Simulation summary

crystal	system	theory	remark	calculated band gap (counting any defect levels) [eV]
(Sc, P):HfO2, antipolar orthorhombic Pbca, Sc/(all cations) = 3.12%, P/(all cations) = 3.12%	stress-free, Hf30ScPO64 SQS supercell, one configuration	r2SCAN+rVV10	not checked against measurements	4.57